Calculated properties

1. GeSiO4 (space group Cmmm), [001], [100] shear strain component = +3%: HSE06 hybrid DFT calculated E_g^dir 5.252 eV
2. Al2GaP2As (space group I-4m2), +4.5% [110] uniaxial strain: r2SCAN meta-GGA strain energy 12.80 meV per atom, uniaxial stress (tension positive) 4.515 GPa
3. SrMg2SbBi (space group P3m1): HSE06 hybrid DFT calculated E_g^dir 1.548 eV
4. NbTaO2Br4I2 (space group Cm), +1.6% [001] uniaxial strain: r²SCAN+D3(BJ) lattice parameter a 14.09 Å, b 3.833 Å, c-axis lattice parameter 12.28 Å, density ρ 5.162 g/cc, average nearest-neighbour interatomic distance 2.328 Å, minimum first-shell distance around Br 2.436 Å
5. Mo3Rh2Pt (space group P-6m2), on the lattice of Mo3Rh2Ni: HSE06 hybrid DFT (remark: without LO-TO splitting) top zone-centre optical mode 243 cm^-1
6. CuNb2Zr2 (space group I4/mmm): SCAN electronic DOS in a window of about ±0.2 eV centered on the Fermi energy 1.044 states/eV per atom
7. PbMgSe2 (space group Pmn2_1): GGA-PBEsol (remark: doubtful) reciprocal of the direction-averaged inverse hole effective mass 0.961 m0
8. silicon disulfide (space group P4_2/nmc): r²SCAN+D3(BJ) lattice parameter a 3.358 Å, c-axis lattice parameter 11.06 Å, density ρ 2.456 g/cc, average nearest-neighbour interatomic distance 2.147 Å, average distance d_avg from Si to the 4 nearest atoms 2.147 Å [experiment: SiS2 (orthorhombic, Ibam): density 2.04 g/cm³]
9. PtSrTeO6 (space group P312), -1.5% (0001) biaxial strain: vdW-DF3-opt1 strain energy 5.319 meV per atom, average in-plane normal stress (+ tensile, − compressive) -3.906 GPa
10. NbZrHfTe6 (space group P3m1), +0.8% (0001) biaxial strain: r²SCAN+SOC electronic DOS in a window of about ±0.2 eV centered on the Fermi energy 0.426 states/eV per atom
11. HfZnN2 (space group P3m1): PET-OMAD-S (machine-learned potential) ΔE_f -1.12 eV/atom
12. CdMgS2 (space group Pmmn): r2SCAN meta-GGA calculated bandgap energy 1.77 eV